According to r2SCAN+U, CrV2O6 (P-1) has an average atomic basin volume of chromium from Bader analysis of 7.9 Å^3, an average atomic basin volume of vanadium from Bader analysis of 7.6 Å^3 and an average atomic basin volume of oxygen from Bader analysis of 15.1 Å^3.
At the r2SCAN shifted to the HSE06 gap level, Na2RuF6 (P4_2/mnm) shows a real part of the refractive index at 589 nm with the electric field perpendicular to c of 1.53 and a refractive index n_c at 589 nm of 1.55.
At the r2SCAN+rVV10 level, KZr2Te6 (Amm2) shows a R(450 nm) of 36 %, a R(550 nm) of 32 %, a R(633 nm) of 33 % and a R(650 nm) of 33 %.
At the DFT (r2SCAN) level, Sc6As2Se3S (C2/m) shows a R(450 nm) of 27 %, a R(550 nm) of 22 %, a R(633 nm) of 21 % and a R(650 nm) of 21 %.
According to r2SCAN+rVV10 shifted to the HSE06 gap, SnS (P2_12_12_1) has a calculated absorption onset energy minus bandgap of 0.17 eV, a lowest photon energy with direct absorption coefficient α_dir ≥ 10 μm⁻¹ of 2.17 eV, a linear absorption coefficient (direct transitions, 589 nm) of 7.5 per μm and an ideal solar cell efficiency for a 0.5 μm thick absorber with direct absorption only of 21.9 %.
According to hybrid DFT (HSE06), Ti4V2O9 (Cc) has a calculated VBM–CBM gap of 1.53 eV.
At the DFT (r2SCAN) level, Ti2ZnN (Cmcm) shows an elastic stiffness C11 of 347 GPa, an elastic stiffness C12 of 83.2 GPa, an elastic stiffness C13 of 80.3 GPa, an elastic stiffness C22 of 278 GPa, an elastic stiffness C23 of 80.5 GPa and an elastic stiffness C33 of 380 GPa.
At the r2SCAN+rVV10 level, C26H24MnN6O2S2 (P-1) shows a V/N of 9.7 Å³/atom.
According to r2SCAN+rVV10 shifted to the HSE06 gap, GaRhSe3 (P2_1/m) has a calculated absorption onset energy minus bandgap of 0.26 eV, a lowest photon energy with direct absorption coefficient α_dir ≥ 10 μm⁻¹ of 1.85 eV, a linear absorption coefficient (direct transitions, 589 nm) of 10 per μm and an ideal solar cell efficiency for a 0.5 μm thick absorber with direct absorption only of 24.5 %.
At the DFT (r2SCAN) level, Ca2PdZn4Si3 (P-4m2) shows a closest Zn–Si contact distance of 2.39 Å, a closest Pd–Zn contact distance of 2.52 Å and a closest Ca–Zn contact distance of 3.12 Å.
According to r2SCAN+rVV10 shifted to the HSE06 gap, Pb2PaCl8 (C2/m) has a refractive index for 589 nm light polarised parallel to the b-axis of 1.85, a refractive index at 589 nm for light polarized at 13° to a of 1.91 and a RI at 589 nm (10° from the c axis) of 1.95.
At the r2SCAN shifted to the HSE06 gap level, Li2CeS3 (C2/m) shows a refractive index along c* at a wavelength of 589 nm of 2.77, a refractive index for 589 nm light polarised parallel to the b-axis of 2.93 and a n_a(589 nm) of 2.95.